Calculated properties

Task: estimate the DFT (PBEsol) result for Lu₂Ge₂Te₇ [C2/m, monoclinic].
Answer: enthalpy of formation -0.37 eV per atom

In experiments on unstrained Fe3Al (Fm-3m), the saturation moment per atom is 1.3 μB.
Q: What does PBEsol+SOC give for Fe₃Al [Fm3̄m, cubic] (biaxially strained by -1% in the (111) plane)?
A: The magnetization M is 1.42 μB/atom.

Task: estimate the MACE-MPA-0 (machine-learned potential) result for CuAlSiTe₄ [I4̄, tetragonal].
Answer: softest optical mode frequency at q = 0 (negative if unstable) 59.16 cm-1

Task: estimate the DFT (PBEsol) result for AgInSe₂ [P4₂/m, tetragonal] (uniaxially strained by +0.5% along [100]).
Answer: energy difference ΔE with respect to the unstrained lattice 0.013 meV per atom and σ (uniaxial, tension positive) 0.041 GPa

Q: What does DFT (r2SCAN) give for L10 PtMn (uniaxially strained by +0.75% along [100])?
A: The magnetization M is 0.00 μB/atom.

Task: estimate the DFT (PBEsol) result for Fe4MnPd3 [P4/mmm].
Answer: magnetization M 1.93 μB/atom

Q: What does MACE-MPA-0 (machine-learned potential) give for IrAgCu2Co4 [P3m1]?
A: The bulk modulus K is 145 GPa.

Task: estimate the N12-SX result for SrBi2S4 [R-3m] (on the lattice of CaBi2S4).
Answer: theoretical energy band gap 1.86 eV

Q: What does r²SCAN+rVV10 give for MoWSi₄ [P4/nmm, tetragonal] (biaxially strained by +1% in the (001) plane)?
A: The theoretical energy band gap is 0.00 eV.

Task: estimate the DFT (r2SCAN) result for CaPtAl₄Ge₂ [R3̄m, rhombohedral].
Answer: electronic density of states near the Fermi level (within about 0.2 eV) 0.303 states/eV per atom

Q: What does PET-OMat-S (machine-learned potential) give for MnAg₁₀ [C2/m, monoclinic]?
A: The softest optical mode frequency at q = 0 (negative if unstable) is 68.19 cm-1.

Q: What does rev-vdW-DF2 give for NbSiSe [P4/nmm, tetragonal]?
A: The electronic density of states near the Fermi level (within about 0.2 eV) is 0.455 states/eV per atom, the shear modulus (VRH average) is 41.77 GPa, the Young's modulus (Voigt–Reuss–Hill average) is 103.1 GPa, the c11 is 229.1 GPa, the c12 is 60.61 GPa and the c13 is 28.77 GPa.

Task: estimate the r²SCAN+rVV10 result for La₂PdCuO₆ [R3̄, rhombohedral].
Answer: theoretical energy band gap 0.00 eV

Q: What does optPBE-vdW give for Si?
A: The median of the optical transition energies is 3.810 eV and the total energy with respect to the P43212 structure is -190.1 meV per atom.

Task: estimate the SevenNet-l3i5 (machine-learned potential) result for AuRhO₂ [R3̄m, rhombohedral].
Answer: mean atomic volume 13.3 Å^3/atom

Task: estimate the hybrid DFT (HSE06) result for CsKCu₂C₄ [P4/mmm, tetragonal] ((001) biaxial strain, ε_∥ = +1.5%, ε_⊥ = 0).
Answer: theoretical minimum vertical band gap 3.153 eV

Q: What does HSE06@PBE give for Zn₂SSe [R3m, rhombohedral]?
A: The theoretical energy band gap is 2.51 eV.

Task: estimate the DFT (r2SCAN) result for Cd2Mg2SeTe3 [P3m1].
Answer: lattice constant a 4.518 Å, cell length c 14.76 Å, density 4.679 g/cm^3 and mean nearest-neighbor separation 2.746 Å

Q: What does DFT (r2SCAN) give for Ba₂CuO₂F₂ [I4/mmm, tetragonal] (at 2 GPa)?
A: The volumetric strain is -2.123 %.

Task: estimate the DFT (r2SCAN) result for W₄Cr₃ReSn₄ [Amm2, orthorhombic].
Answer: enthalpy of formation 0.18 eV per atom

Q: What does MS-B86bl give for Sc₂Ti₆N [Fm3̄m, cubic] (uniaxially strained by -3% along [001])?
A: The theoretical energy band gap is 0.00 eV.

Task: estimate the DFT (r2SCAN) result for ZrFeGa [P-62m].
Answer: mean atomic volume 15.3 Å^3/atom

Q: What does hybrid DFT (HSE06) give for MnFe2PdCo2 [P4mm] (remark: doubtful: it includes the strain energy of another functional's geometry)?
A: The enthalpy of formation is -0.33 eV per atom.

Q: What does DFT (r2SCAN) give for ZrGeSi2O8 [Pm]?
A: The mean atomic volume is 9.4 Å^3/atom.